Calculated properties

formula & symmetry & system & method & calculated maximum bandgap in the neighbourhood of the Fermi energy [eV] & calculated ε(lowest unoccupied) − ε(highest occupied) [eV] \\
\hline
thallium zirconium selenide Tl₂ZrSe₃ & P2₁/m, No. 11 & neutral Ar at an interstitial site, cell size N_atoms = 24 & OFR2 & 0.722 & 0.722 \\